Calculations on S2 Se1 Ti3 (P-6m2, no. 187) with rSCAN (remark: doubtful) yield a D(E) averaged from about 0.2 eV below to about 0.2 eV above EF of 0.188 states/eV per atom.